* amorphous MoO3 with 4.1 OH per nm² (a model of molybdenum's native oxide), reaction [C2H3O2]* + HfCl4 → Cl* + [C2H3O2]HfCl3* at a full inhibitor layer of acetic acid (bound by AcOH + OH* → C2H3O2* + H2O; 4.1 per nm²), 1.46 nm² cell, gas at 10 Pa: transition-state theory on optB88-vdW//r2SCAN+rVV10 (remark: not checked against measurements; a lower path may exist; a structure isn't fully relaxed; a surface atom is drawn up, over an unknown barrier; from a constrained structure, not a true saddle; in the adsorbed product the ligand only bridges to the surface; one patch of a glass that a learned potential made; other bonds change too; the product can fall back, so it assumes a further step that takes 1 s; the reference layer relaxed to a lower form; with estimated vibrations) log10 of the site-normalized net reaction rate in s⁻¹ at 150 °C, with competing channels neglected -2.0, log10 of the site-normalized net reaction rate in s⁻¹ at 250 °C, with competing channels neglected -3.3, log10 of the site-normalized net reaction rate in s⁻¹ at 350 °C, with competing channels neglected -5.0
* L12 Al₃Sc, Zn on the Sc site (Zn_Sc): DFT-PBEsol (remark: not checked against measurements) elastic dipole P, with Pij = P δij (positive for expansion of the host) 0.0 eV
* alpha-quartz SiO2 in P3221, B on Si's site next to interstitial H, net spin 1 μB at charge +1 and 0 μB at charge 0: HISS (remark: from an extrapolated curve; such values missed their lab check) E_rel (q = +1, from the q = 0 geometry) 1.66 eV
* 4-layer stack of BN in Ab Bc Ab Bc stacking, site letters run upward through the stack, cations lowercase and anions uppercase: HSE06 on r2SCAN+rVV10 geometries (remark: not checked against measurements) atom-averaged electrostatic potential of layer 2 minus that of layer 1 (counting from the bottom) 130.0 mV, atom-averaged electrostatic potential of layer 3 minus that of layer 2 (counting from the bottom) -110.4 mV, atom-averaged electrostatic potential of layer 4 minus that of layer 3 (counting from the bottom) 87.7 mV
* wet-etch step in which aqueous HF₂⁻ and NH₄⁺ together break the In-O bond of the In₂O₃ model In(OH)₂(H₂O)-OIn(OH)₂(H₂O), 3 additional explicit water molecules, 1 M preassociated etchant, incoming ligand binds to the metal first: ωB97M-V/C-PCM//B3LYP-D4 (remark: this method missed its lab check; rough, as its top isn't a saddle; the metal has fewer neighbors than in many solids, so may react far more easily than its film; the metal may hold too few waters; ωB97M-V's barriers on metals are below measured ones; forms with a further bridge, which can be much lower, were left out) ΔG‡(25 °C, largest rise from reactants or any earlier minimum) 58.7 kJ/mol, log10 k (Eyring, per bond, k in s⁻¹, 25 °C, 1 M preassociated etchant) 2.5
* gas-phase dissociative ionization e⁻ + NEtMe → CH3NCHCH3⁺ + H + 2 e⁻, parent molecule: ethylmethylaminyl radical: CCSD(T)//ωB97X-D3(BJ) (remark: not checked against measurements) thermochemical threshold at 0 K 10.02 eV
* indium gallium oxide (amorphous, 2 In per 1 Ga), O atom (bonded to 2 In and 1 Ga; to 3 In and 1 Ga without the defect; 2.19 Å from the defect) at interstitial H (charge -1; as a hydroxyl; nearest metals Ga at 2.4 Å, In at 2.6 Å, In at 2.6 Å, Ga at 2.8 Å and In at 2.9 Å): DFT-r2SCAN (remark: such values missed their lab check; a learned potential made the glass; metals trap two of the electrons, and in HSE06 such forms are almost never as stable as charge +1) ¹⁷O quadrupolar coupling constant C_Q 4.32 MHz, ηQ 0.38
* H⁻ formation from gaseous WHCl₃ by electron-induced ion-pair dissociation, leaving WCl₃⁺: ωB97M-V//ωB97X-D3(BJ) (remark: not checked against measurements; a ground state's spin is unsure) thermochemical threshold at 0 K 10.37 eV
* amorphous multicomponent oxide with In, Ga and Zn cations in a mole ratio of 4:2:3, O atom (of a hydroxyl; neighbours Zn at 2.02 Å (which has 4 O), In at 2.21 Å (6 O), Zn at 2.26 Å (5 O); H at 0.970 Å; 0.97 Å from the defect) at interstitial H (charge +1; as a hydroxyl; nearest metals Zn at 2.5 Å, Zn at 2.7 Å, Zn at 2.8 Å, In at 2.9 Å and Ga at 3.6 Å): DFT-r2SCAN (remark: such values missed their lab check; a learned potential made the glass) ¹⁷O quadrupolar coupling constant C_Q -6.54 MHz, ηQ 0.50
* the reaction Co(EtCp)2(g) + AlH3(N(CH3)3)(g) → CoAl(s) + 3/4 CH2CHCCH(g) + 13/2 C2H4(g) + HCN(g): ωB97M(2) with measured sublimation enthalpies and rev-vdW-DF2's formation energy of the solid (remark: the same calculation in ωB97M-V missed its lab check) reaction enthalpy at 298 K 6.13 eV
* transition state in the aqueous cleavage of the Si-O bond of Si(CH3)3-OSi(OH)3 (a cluster model of a silylated oxide or low-k film) by HF with H3O⁺, 3 further explicit waters, etchant at 1 mol/L, its parts already together, direct path with no adduct; at this point: Si-F forms, Si-O breaks and 3 H transfers: ωB97M-V/SMD//B3LYP-D4 Si-O WBO (bond to leaving group) 0.40, IAO charge on the central Si atom 1.52 e, intrinsic atomic orbital (IAO) charge of the departing oxygen -0.86 e, Wiberg bond index (WBI) for the incipient Si–F bond 0.21
* cubic Cu in Fm3̄m, Ti-Cl pair (Ti on Cu's site and Cl on Cu's site), 108-site supercell, 4.00 Å apart, on lattice sites 3.57 Å apart, sharing no host neighbours: DFT-r2SCAN change in total relaxation volume on association of the two defects 0.8 Å3, maximum host-atom displacement 0.13 Å, QTAIM atomic charge q(Ti) 1.38 e, shortest titanium-copper distance 2.56 Å, off-centre shift of titanium relative to its lattice site 0.04 Å, QTAIM atomic charge q(Cl) -0.60 e
* cubic Dy₂O₃, Zn interstitial (Znᵢ), each chemical potential set to the energy per atom of the pure element: DFT-HSE06 (remark: a lower state may be missing; the guest's 4f shell is frozen; not checked against measurements) formation energy with the Fermi level at midgap 1.83 eV, stable charge state q at midgap EF 2 e, charge-state +2 formation energy (EF at the VB maximum) -3.64 eV, charge-state 0 formation energy (EF at the VB maximum) 4.91 eV, charge-state -1 formation energy (EF at the VB maximum) 9.74 eV, charge-state -2 formation energy (EF at the VB maximum) 14.97 eV
* CH₃CH₂CH₂C(a) → CH₃CH₂CHC(a) + H(a) on the W(110) facet: r2SCAN+rVV10//rev-vdW-DF2 (remark: the same calculation in rev-vdW-DF2 missed its lab check) activation energy (Ea) relative to the adsorbed reactant state 0.45 eV
* monoclinic HfO₄Zr in Pc, migration of the W interstitial, an ordered alloy, path: the lowest for long-range travel along one line, charge +2: DFT-HSE06 (remark: a rival form or path lies close; not checked against measurements) lowest eigenvalue of the saddle-point elastic dipole tensor relative to the orientation-averaged ground state (positive for lattice expansion) -26.2 eV, second-largest eigenvalue of the migration dipole tensor P_sad − ⟨Pgs⟩, ground state averaged over its orientations, positive sign for dilation 0.9 eV, ΔP_max, largest principal elastic dipole of the transition state after subtracting the orientation-averaged ground-state dipole (positive for dilatation of the crystal) 10.9 eV
* MoF₆(ads) → MoF₅(ads) + F(ads) on hexagonal MoSi₂(101̄1) (Si termination): harmonic transition-state theory on rev-vdW-DF2 (remark: this method missed its lab check on barriers; the surface itself rearranges) log10 of the forward rate constant in s⁻¹ at 200 °C 6.4, log10 of the forward rate constant in s⁻¹ at 300 °C 7.3, log10 of the forward rate constant in s⁻¹ at 400 °C 8.0, log10 of the reverse rate constant in s⁻¹ at 300 °C, per site at unit coverages 0.7, log10 of the reactive sticking coefficient at 300 °C 0.0